Relaxed structures from a DFT study of these cases:
- an N vacancy with added OH near the interface of Si3N4 on Si(001)
- an N vacancy near the interface of Si3N4 on Si(001)

They can include metastable forms and reference structures, such as a clean host or a free molecule. Learned potentials proposed many of the starting structures, and made any amorphous part.

A periodic cell (H19N71OSi163, charge -2), relaxed in r2SCAN:
254
Lattice="11.5491 0 0 0 11.5491 0 0.5542 0.4135 28.1478" pbc="T T T"
N 6.859 3.522 0.022
Si 6.572 8.94 0.043
N 11.4 5.014 0.079
N 6.569 10.628 0.125
H 0.107 5.979 0.256
N 4.038 3.917 0.462
N 4.166 0.223 0.572
Si 9.717 0.444 0.805
Si 9.925 4.546 0.974
Si 9.718 8.453 0.983
Si 2.477 3.452 1.139
Si 5.642 3.789 1.211
Si 2.558 11.514 1.236
Si 2.825 7.72 1.32
Si 5.655 11.408 1.41
Si 5.219 7.827 1.543
Si 9.973 2.361 2.216
Si 2.132 5.66 2.336
Si 9.773 6.376 2.375
Si 5.89 5.8 2.504
Si 9.631 10.195 2.487
Si 6 1.911 2.574
Si 2.172 9.631 2.57
Si 2.271 1.802 2.699
Si 5.722 9.672 2.928
Si 8.042 2.159 3.722
Si 0.194 6.052 3.695
Si 0.209 2.145 3.783
Si 7.878 6.043 3.771
Si 0.108 9.88 3.761
Si 3.971 5.769 3.883
Si 4.15 1.932 4.047
Si 7.828 9.844 3.956
Si 3.845 9.731 4.216
Si 0.197 4.105 5.105
Si 7.938 4.073 5.117
Si 0.18 7.922 5.136
Si 0.177 0.222 5.187
Si 7.901 0.269 5.223
Si 7.862 7.882 5.241
Si 4.056 3.926 5.299
Si 3.958 7.698 5.317
Si 4.009 0.124 5.481
Si 9.844 4.053 6.509
Si 9.824 7.856 6.547
Si 9.824 0.18 6.588
Si 2.075 4.03 6.565
Si 6.029 4.031 6.56
Si 2.031 7.846 6.615
Si 5.939 7.84 6.597
Si 2.023 0.205 6.684
Si 6.014 0.193 6.672
Si 9.831 2.146 7.909
Si 9.834 5.942 7.924
Si 9.827 9.773 7.933
Si 5.986 2.145 7.977
Si 2.054 2.152 7.988
Si 2.07 5.932 7.963
Si 5.984 5.934 7.956
Si 2.08 9.773 7.971
Si 5.978 9.768 7.958
Si 7.926 2.146 9.301
Si 4.023 2.156 9.301
Si 7.913 5.945 9.298
Si 11.725 5.932 9.337
Si 4.029 5.958 9.289
Si 4.032 9.782 9.303
Si 7.901 9.76 9.302
Si 11.73 9.756 9.348
Si 11.701 2.152 9.352
Si 4.037 0.187 10.604
Si 7.916 0.185 10.595
Si 11.739 0.181 10.636
Si 4.019 4.072 10.686
Si 7.894 4.057 10.699
Si 11.734 4.061 10.745
Si 7.904 7.845 10.682
Si 11.744 7.828 10.734
Si 4.036 7.854 10.695
Si 5.981 0.218 11.919
Si 2.126 0.212 11.975
Si 5.943 4.07 12.04
Si 5.979 7.827 12.046
Si 9.818 11.694 11.975
Si 2.131 4.09 12.099
Si 9.801 4.085 12.073
Si 2.131 7.832 12.112
Si 9.8 7.838 12.071
Si 6.044 9.841 13.245
Si 5.894 2.11 13.323
Si 9.833 2.085 13.275
Si 2.116 9.85 13.333
Si 2.188 2.117 13.368
Si 9.849 9.788 13.375
Si 5.908 5.934 13.505
Si 9.787 5.972 13.514
Si 2.147 5.943 13.605
Si 7.876 2.011 14.536
Si 4.123 9.981 14.527
Si 11.762 2.074 14.605
Si 7.906 9.76 14.69
Si 4.057 2.132 14.834
Si 11.768 9.838 14.752
Si 7.826 5.857 14.882
Si 11.71 5.989 14.923
Si 4.072 5.946 15.076
Si 11.675 3.898 16.039
Si 4.138 8.205 15.972
Si 7.895 11.733 15.974
Si 11.73 0.258 16.062
Si 7.883 3.753 16.062
Si 7.798 7.865 16.136
Si 3.969 11.708 16.098
Si 0.334 7.987 16.243
Si 4.068 3.893 16.472
H 9.616 9.78 17.182
Si 9.751 0.687 17.338
Si 9.811 3.155 17.257
Si 1.926 4.634 17.289
Si 9.773 8.287 17.295
Si 6.002 11.681 17.344
Si 2.396 8.687 17.438
Si 5.924 8.519 17.46
Si 1.989 0.27 17.607
Si 6.169 3.213 17.606
H 2.823 1.378 18.199
N 6.089 10.12 18.168
N 2.14 10.199 18.33
N 6.254 1.541 18.436
N 2.782 7.45 18.618
O 0.689 0.73 18.809
N 9.783 4.004 18.849
H 6.372 6.63 18.777
N 5.675 7.37 18.756
N 6.636 4.315 18.945
H 6.849 10.088 18.86
N 1.313 4.611 18.991
H 11.597 7.215 18.961
Si 4.196 6.851 19.436
N 4.007 5.119 19.471
N 11.081 9.867 19.531
Si 9.849 11.121 19.516
Si 1.361 7.364 19.613
Si 9.81 8.663 19.606
Si 8.219 4.047 19.661
Si 11.322 4.191 19.708
Si 1.207 10.189 19.826
N 8.649 9.963 20.07
Si 6.395 1.669 20.19
Si 5.355 4.28 20.178
Si 0.422 1.134 20.349
Si 2.454 4.934 20.294
N 7.8 2.607 20.627
N 11.934 2.81 20.597
N 1.631 8.767 20.61
N 10.361 0.633 20.737
N 5.086 2.683 20.7
N 1.763 6.372 20.902
H 3.96 10.251 20.919
H 9.732 1.381 21.009
N 9.302 7.716 21.002
N 1.482 11.467 21.047
N 8.388 5.032 21.084
H 6.1 8.638 21.067
N 10.964 5.033 21.24
N 4.184 7.184 21.221
N 5.986 0.536 21.498
H 6.51 5.767 21.591
Si 2.609 7.771 21.569
Si 8.326 9.16 21.587
N 5.779 5.07 21.67
Si 9.609 6.112 21.671
N 3.077 4.358 21.822
N 6.601 9.174 21.776
N 3.98 10.377 21.934
Si 11.233 3.475 22.009
Si 8.262 3.588 21.998
Si 4.883 1.769 22.151
Si 4.288 5.694 22.21
Si 5.699 10.552 22.297
Si 2.643 11.441 22.33
N 3.181 1.546 22.407
N 9.761 2.813 22.409
H 11.608 8.702 22.419
Si 2.506 3.081 22.832
H 11.034 11.49 22.817
N 11.33 7.978 23.073
N 0.812 3.01 23.186
N 2.442 8.085 23.168
N 8.961 9.515 23.224
N 9.308 6.389 23.419
N 7.958 3.798 23.725
N 5.45 2.018 23.815
Si 9.828 8.069 23.818
N 10.905 11.482 23.831
N 8.228 0.93 23.858
Si 9.087 2.415 23.912
N 4.226 5.923 23.921
Si 1.12 7.427 23.947
N 2.142 10.822 23.925
N 6.058 10.808 24.013
N 1.366 5.78 24.089
Si 9.234 11.057 24.167
H 4.461 7.911 24.26
Si 6.593 0.868 24.442
N 3.07 3.508 24.38
Si 2.688 9.224 24.392
H 0.593 5.261 24.49
Si 8.396 5.314 24.475
Si 2.828 5.186 24.739
Si 11.979 2.726 24.818
N 4.323 8.789 24.752
Si 0.797 11.512 24.81
N 7.048 6.29 24.89
Si 5.503 5.617 25.017
N 10.272 2.497 25.072
Si 4.464 2.776 25.058
Si 5.577 9.757 25.3
N 1.413 8.397 25.375
N 1.276 1.474 25.545
N 10.101 8.375 25.558
N 5.24 4.115 25.789
N 11.951 4.069 25.885
N 8.808 10.819 25.851
N 9.12 4.872 26.013
N 6.586 1.002 26.19
Si 10.314 3.711 26.245
N 11.873 10.692 26.18
N 3.924 1.713 26.309
N 6.993 8.824 26.291
Si 11.663 9.011 26.285
Si 6.774 7.059 26.447
Si 8.828 9.209 26.352
N 2.818 5.322 26.484
N 4.772 10.568 26.539
N 5.203 6.493 26.577
Si 2.304 1.703 26.935
Si 5.045 0.629 26.999
H 4.066 10.024 27.017
Si 8.012 11.924 27.026
Si 1.417 4.56 27.145
Si 4.444 5.041 27.066
H 10.28 3.25 27.631
Si 8.589 5.071 27.678
N 7.799 6.571 27.692
Si 12.004 11.054 27.85
N 9.05 1.312 27.893
N 2.056 3.169 27.932
H 3.001 8.32 28.036
N 2.044 11.87 27.997
H 7.749 2.967 28.111
H 8.395 7.301 28.071
N 8.853 8.989 28.066
N 11.615 9.219 28.055

A periodic cell (H19N71OSi163), relaxed in r2SCAN:
254
Lattice="11.5491 0 0 0 11.5491 0 0.5542 0.4135 28.1478" pbc="T T T"
N 6.858 3.523 0.019
N 11.401 5.016 0.07
Si 6.575 8.941 0.052
N 6.57 10.63 0.123
H 0.111 5.979 0.251
N 4.039 3.929 0.458
N 4.168 0.215 0.57
Si 9.725 0.444 0.804
Si 9.931 4.547 0.975
Si 9.723 8.449 0.981
Si 2.479 3.461 1.14
Si 5.642 3.797 1.21
Si 2.559 11.517 1.242
Si 2.82 7.731 1.321
Si 5.658 11.413 1.413
Si 5.215 7.833 1.547
Si 9.975 2.365 2.215
Si 2.128 5.67 2.336
Si 9.773 6.379 2.373
Si 5.889 5.807 2.505
Si 9.632 10.198 2.482
Si 5.998 1.92 2.574
Si 2.17 9.64 2.577
Si 2.272 1.81 2.7
Si 5.723 9.679 2.929
Si 8.042 2.172 3.719
Si 0.191 6.065 3.696
Si 0.208 2.16 3.784
Si 7.876 6.055 3.768
Si 0.104 9.894 3.764
Si 3.968 5.782 3.881
Si 4.15 1.943 4.049
Si 7.829 9.857 3.954
Si 3.846 9.745 4.218
Si 0.189 4.122 5.106
Si 7.934 4.089 5.113
Si 0.172 7.938 5.137
Si 0.172 0.238 5.186
Si 7.899 0.284 5.219
Si 7.858 7.895 5.237
Si 4.05 3.94 5.296
Si 3.954 7.712 5.313
Si 4.009 0.137 5.486
Si 9.834 4.079 6.511
Si 9.815 7.878 6.548
Si 9.818 0.203 6.588
Si 6.024 4.05 6.553
Si 2.068 4.051 6.56
Si 2.027 7.865 6.608
Si 5.935 7.858 6.592
Si 2.018 0.223 6.68
Si 6.016 0.209 6.673
Si 9.819 2.172 7.908
Si 5.971 5.953 7.949
Si 9.818 5.97 7.932
Si 9.817 9.797 7.935
Si 2.044 2.173 7.98
Si 5.981 2.168 7.972
Si 2.06 5.954 7.956
Si 2.075 9.791 7.965
Si 5.977 9.782 7.96
Si 4.014 2.18 9.287
Si 7.916 2.177 9.304
Si 11.692 2.178 9.342
Si 4.017 5.984 9.281
Si 7.887 5.978 9.301
Si 11.717 5.961 9.332
Si 4.027 9.807 9.293
Si 7.896 9.782 9.314
Si 11.724 9.777 9.339
Si 4.023 0.215 10.59
Si 7.896 0.216 10.596
Si 11.723 0.204 10.619
Si 4.007 4.096 10.672
Si 7.882 4.092 10.699
Si 11.722 4.09 10.734
Si 4.027 7.883 10.685
Si 7.885 7.87 10.702
Si 11.737 7.855 10.733
Si 5.955 0.259 11.919
Si 2.11 0.24 11.954
Si 5.923 4.107 12.035
Si 9.805 11.707 11.958
Si 2.12 4.114 12.086
Si 9.796 4.11 12.072
Si 9.796 7.831 12.078
Si 2.131 7.875 12.106
Si 5.946 7.894 12.064
Si 9.811 2.101 13.25
Si 2.152 2.141 13.348
Si 5.875 2.151 13.326
Si 9.798 9.793 13.344
Si 2.089 9.894 13.329
Si 5.976 9.916 13.284
Si 5.926 5.978 13.49
Si 2.157 5.977 13.576
Si 9.81 5.97 13.555
Si 7.865 2.037 14.519
Si 11.726 2.09 14.581
Si 4.048 10.101 14.595
Si 7.87 9.782 14.679
Si 11.713 9.819 14.699
Si 4.015 2.236 14.812
Si 7.827 5.885 14.888
Si 11.758 5.976 14.941
Si 4.098 6.02 15.02
Si 7.862 11.756 15.948
Si 7.922 3.772 16.046
Si 4.128 8.267 15.95
Si 11.618 11.778 15.98
Si 11.783 3.874 16.074
Si 7.774 7.894 16.133
Si 3.924 0.337 16.194
Si 11.855 8.005 16.215
Si 4.038 3.998 16.452
H 9.615 9.793 17.169
Si 9.706 0.699 17.328
Si 9.848 3.167 17.254
Si 9.757 8.299 17.282
Si 5.992 11.719 17.347
Si 5.904 8.558 17.449
Si 2.37 8.675 17.393
Si 1.843 0.269 17.492
Si 6.19 3.279 17.575
Si 1.988 3.403 17.554
N 6.072 10.162 18.163
N 2.098 10.204 18.26
N 6.258 1.572 18.437
N 2.773 7.403 18.533
N 5.649 7.414 18.743
O 0.87 0.832 18.787
H 6.847 10.123 18.84
N 9.802 3.968 18.872
N 6.684 4.354 18.924
H 6.434 6.792 18.903
H 11.589 7.175 18.901
N 1.351 4.479 18.953
N 4.031 5.098 19.428
Si 4.18 6.84 19.391
Si 1.363 7.315 19.537
N 11.094 9.872 19.497
Si 9.852 11.111 19.491
Si 9.821 8.658 19.591
Si 8.247 4.065 19.671
Si 11.354 4.152 19.725
Si 1.226 10.142 19.794
H 4.182 2.351 20.124
Si 5.409 4.353 20.121
N 8.662 9.962 20.061
Si 6.439 1.631 20.167
Si 2.463 4.891 20.241
Si 0.476 1.114 20.339
N 1.651 8.713 20.54
N 5.021 2.672 20.616
N 11.951 2.773 20.63
N 10.404 0.632 20.674
N 7.723 2.652 20.655
N 1.756 6.321 20.826
H 3.982 10.207 20.909
H 9.81 1.392 20.99
N 9.319 7.711 20.985
H 6.131 8.67 21.012
N 1.51 11.421 21.014
N 8.403 5.037 21.097
N 10.98 5.006 21.244
N 4.17 7.135 21.187
N 5.977 0.551 21.483
Si 2.589 7.714 21.532
Si 8.351 9.155 21.585
N 5.778 5.009 21.663
H 6.553 5.664 21.664
Si 9.641 6.114 21.679
N 3.085 4.322 21.78
N 6.62 9.176 21.751
N 4.005 10.367 21.918
Si 11.235 3.448 22.024
Si 8.27 3.598 22.021
Si 4.897 1.722 22.225
Si 4.282 5.66 22.193
Si 5.713 10.527 22.304
Si 2.653 11.405 22.314
N 3.194 1.532 22.358
N 9.751 2.779 22.388
H 11.607 8.73 22.461
Si 2.503 3.072 22.822
H 11.051 11.468 22.813
N 11.326 7.952 23.047
N 2.431 8.07 23.125
N 0.817 2.988 23.193
N 8.975 9.506 23.217
N 9.321 6.38 23.419
N 7.971 3.794 23.731
N 8.235 0.916 23.849
N 5.469 2.014 23.824
Si 9.836 8.059 23.827
N 10.918 11.473 23.826
Si 9.094 2.4 23.913
N 4.233 5.905 23.896
Si 1.121 7.408 23.929
N 2.152 10.811 23.902
N 6.065 10.802 24.005
N 1.375 5.76 24.06
H 4.477 7.902 24.224
Si 9.249 11.046 24.172
N 3.089 3.496 24.356
Si 2.693 9.203 24.363
Si 6.617 0.848 24.461
H 0.608 5.245 24.485
Si 8.405 5.314 24.488
Si 2.834 5.175 24.73
N 4.332 8.782 24.71
Si 11.984 2.714 24.829
Si 0.813 11.505 24.808
N 7.053 6.288 24.88
Si 5.506 5.62 25.011
N 10.277 2.493 25.068
Si 4.469 2.778 25.076
N 1.417 8.386 25.346
Si 5.58 9.741 25.299
N 1.292 1.465 25.54
N 10.109 8.374 25.554
N 5.245 4.119 25.784
N 8.815 10.815 25.848
N 11.957 4.066 25.878
N 9.127 4.87 26.015
N 6.591 0.993 26.192
Si 10.319 3.708 26.247
N 11.898 10.68 26.174
N 3.931 1.706 26.307
N 6.994 8.823 26.279
Si 11.676 9.001 26.281
Si 6.775 7.061 26.441
Si 8.832 9.204 26.354
N 2.821 5.317 26.467
N 4.763 10.56 26.521
N 5.2 6.5 26.557
Si 2.309 1.699 26.943
Si 5.046 0.615 27.003
H 4.067 10.014 27.012
Si 8.022 11.92 27.034
Si 1.42 4.559 27.143
Si 4.445 5.049 27.064
H 10.29 3.244 27.631
Si 8.591 5.07 27.684
N 7.799 6.57 27.684
Si 12.012 11.048 27.848
N 9.06 1.314 27.887
N 2.063 3.17 27.927
H 3 8.335 28.037
N 11.618 9.212 28.048
N 2.05 11.868 27.998
H 7.749 2.968 28.116
H 8.387 7.301 28.074
N 8.854 8.987 28.064

A periodic cell (H19N71OSi163), relaxed in r2SCAN:
254
Lattice="11.5491 0 0 0 11.5491 0 0.5542 0.4135 28.1478" pbc="T T T"
N 6.865 3.509 0.033
N 11.408 5.001 0.082
Si 6.575 8.928 0.051
N 6.574 10.617 0.132
H 0.11 5.968 0.251
N 4.043 3.911 0.47
N 4.17 0.204 0.58
Si 9.724 0.436 0.806
Si 9.934 4.533 0.978
Si 9.723 8.443 0.988
Si 2.482 3.442 1.145
Si 5.646 3.782 1.219
Si 2.561 11.503 1.244
Si 2.818 7.716 1.327
Si 5.659 11.398 1.418
Si 5.214 7.821 1.549
Si 9.974 2.354 2.22
Si 2.127 5.655 2.341
Si 9.773 6.368 2.377
Si 5.887 5.796 2.51
Si 9.631 10.191 2.49
Si 5.998 1.905 2.582
Si 2.168 9.626 2.581
Si 2.27 1.794 2.707
Si 5.72 9.665 2.935
Si 8.041 2.161 3.725
Si 0.188 6.053 3.702
Si 0.206 2.148 3.789
Si 7.874 6.045 3.773
Si 0.102 9.882 3.769
Si 3.966 5.77 3.887
Si 7.826 9.846 3.959
Si 4.148 1.931 4.054
Si 3.842 9.733 4.223
Si 0.183 4.111 5.112
Si 7.929 4.079 5.118
Si 0.167 7.926 5.143
Si 0.167 0.227 5.19
Si 7.894 0.274 5.223
Si 7.854 7.884 5.243
Si 4.045 3.928 5.301
Si 3.95 7.7 5.32
Si 4.003 0.125 5.49
Si 9.827 4.069 6.519
Si 9.812 0.193 6.592
Si 2.062 4.04 6.565
Si 6.017 4.038 6.559
Si 5.931 7.847 6.599
Si 2.021 7.855 6.614
Si 9.808 7.869 6.556
Si 2.012 0.213 6.684
Si 6.01 0.198 6.676
Si 9.81 2.161 7.914
Si 9.807 5.961 7.94
Si 9.808 9.791 7.94
Si 2.036 2.163 7.985
Si 5.972 2.155 7.976
Si 2.051 5.943 7.961
Si 5.963 5.94 7.955
Si 2.066 9.783 7.97
Si 5.97 9.774 7.965
Si 4.005 2.168 9.292
Si 7.905 2.162 9.309
Si 11.683 2.167 9.347
Si 4.008 5.975 9.286
Si 7.876 5.965 9.312
Si 11.707 5.951 9.338
Si 4.018 9.8 9.297
Si 7.887 9.78 9.321
Si 11.714 9.772 9.344
Si 4.013 0.205 10.599
Si 7.883 0.209 10.613
Si 11.711 0.197 10.629
Si 3.998 4.085 10.675
Si 7.872 4.073 10.706
Si 11.71 4.079 10.739
Si 11.721 7.848 10.734
Si 4.015 7.877 10.686
Si 7.867 7.867 10.703
Si 5.938 0.258 11.938
Si 2.099 0.232 11.961
Si 5.912 4.097 12.04
Si 9.795 11.697 11.973
Si 2.11 4.105 12.087
Si 9.786 4.084 12.081
Si 9.776 7.818 12.073
Si 2.116 7.873 12.102
Si 5.93 7.905 12.069
Si 9.806 2.083 13.28
Si 5.861 2.151 13.348
Si 9.766 9.772 13.345
Si 2.063 9.886 13.337
Si 5.944 9.922 13.313
Si 2.151 2.135 13.355
Si 5.936 5.983 13.473
Si 9.781 5.955 13.544
Si 2.146 5.974 13.564
Si 7.85 2.028 14.541
Si 11.741 2.05 14.604
Si 4.003 10.115 14.625
Si 7.847 9.771 14.694
Si 11.68 9.771 14.694
Si 3.994 2.258 14.841
Si 7.815 5.878 14.902
Si 11.732 5.963 14.908
Si 4.108 6.062 14.975
Si 4.122 8.27 15.966
Si 7.825 11.742 15.963
Si 11.558 11.717 15.983
Si 7.898 3.765 16.065
Si 11.72 3.874 16.05
Si 3.902 0.355 16.234
Si 7.759 7.888 16.15
Si 11.824 7.956 16.219
Si 4.121 4.098 16.413
H 9.626 9.773 17.166
Si 9.669 0.683 17.343
Si 9.825 3.162 17.273
Si 9.74 8.279 17.307
Si 2.343 8.556 17.402
Si 5.974 11.724 17.396
Si 2.007 3.839 17.497
Si 5.892 8.547 17.476
Si 1.797 11.606 17.465
Si 6.197 3.271 17.632
H 2.374 2.453 17.873
N 6.048 10.152 18.192
N 2.063 10.083 18.265
N 6.261 1.584 18.446
N 2.75 7.332 18.564
O 1.047 0.923 18.7
N 5.636 7.37 18.733
H 6.392 6.696 18.829
N 9.812 3.99 18.86
H 6.794 10.116 18.9
N 6.67 4.338 18.968
N 1.34 4.601 18.969
H 11.574 7.155 18.961
Si 4.182 6.795 19.421
N 4.031 5.061 19.468
N 11.099 9.861 19.501
Si 9.863 11.102 19.499
Si 1.353 7.255 19.595
Si 9.816 8.652 19.616
Si 8.248 4.045 19.681
Si 11.35 4.181 19.726
Si 1.225 10.082 19.832
N 8.678 9.969 20.094
Si 6.421 1.667 20.214
Si 5.389 4.27 20.209
Si 0.567 1.14 20.261
Si 2.485 4.873 20.308
N 10.482 0.684 20.576
N 7.833 2.595 20.62
N 0.463 2.802 20.595
N 1.646 8.671 20.574
N 5.115 2.674 20.719
H 9.879 1.452 20.86
N 1.766 6.296 20.9
H 4 10.212 20.909
N 9.319 7.701 20.998
N 1.539 11.411 20.966
N 8.42 5.015 21.101
H 6.116 8.609 21.074
N 10.987 4.999 21.248
N 4.178 7.137 21.2
N 6.005 0.516 21.495
H 6.536 5.766 21.619
Si 2.604 7.699 21.569
Si 8.346 9.142 21.609
N 5.808 5.066 21.687
Si 9.638 6.098 21.691
N 3.115 4.317 21.831
N 6.622 9.152 21.774
N 4.007 10.345 21.922
Si 11.267 3.432 22.015
Si 8.303 3.561 22.006
Si 4.901 1.746 22.163
Si 4.307 5.665 22.227
Si 5.72 10.528 22.305
Si 2.669 11.403 22.308
N 3.192 1.514 22.386
N 9.794 2.758 22.392
H 11.618 8.734 22.502
Si 2.529 3.048 22.847
H 11.052 11.474 22.816
N 11.334 7.941 23.066
N 0.837 2.977 23.192
N 2.441 8.054 23.156
N 8.981 9.491 23.233
N 9.327 6.367 23.428
N 7.999 3.769 23.72
N 5.461 1.994 23.82
Si 9.841 8.043 23.841
N 10.917 11.463 23.828
N 8.242 0.904 23.857
Si 9.116 2.378 23.911
N 4.237 5.904 23.927
N 2.142 10.793 23.891
Si 1.127 7.395 23.954
N 6.073 10.786 24.013
N 1.377 5.749 24.085
Si 9.248 11.037 24.181
H 4.47 7.886 24.262
Si 6.608 0.845 24.45
N 3.09 3.483 24.387
Si 2.696 9.198 24.379
H 0.61 5.233 24.506
Si 8.411 5.287 24.486
Si 2.84 5.162 24.747
N 4.332 8.773 24.736
Si 11.999 2.704 24.828
Si 0.815 11.494 24.806
N 7.064 6.266 24.89
Si 5.516 5.6 25.026
N 10.294 2.472 25.073
Si 4.483 2.756 25.073
Si 5.586 9.735 25.304
N 1.421 8.379 25.366
N 1.3 1.451 25.542
N 10.112 8.359 25.569
N 5.253 4.099 25.797
N 11.965 4.05 25.887
N 8.823 10.803 25.86
N 9.13 4.843 26.02
N 6.595 0.98 26.193
N 11.896 10.673 26.177
N 3.938 1.694 26.318
Si 10.328 3.685 26.252
N 7.001 8.808 26.292
Si 11.677 8.994 26.291
Si 6.787 7.043 26.449
Si 8.836 9.192 26.364
N 2.827 5.306 26.486
N 4.775 10.547 26.537
N 5.214 6.479 26.576
Si 2.317 1.686 26.943
Si 5.054 0.605 27.007
H 4.069 10.004 27.015
Si 8.021 11.91 27.035
Si 4.453 5.029 27.073
Si 1.426 4.545 27.151
H 10.302 3.229 27.639
Si 8.597 5.052 27.685
N 7.812 6.555 27.693
Si 12.012 11.043 27.849
N 9.056 1.305 27.896
N 2.066 3.154 27.937
H 2.995 8.319 28.044
N 2.051 11.857 28.004
H 7.751 2.953 28.123
H 8.403 7.286 28.079
N 8.855 8.976 28.075
N 11.619 9.21 28.058
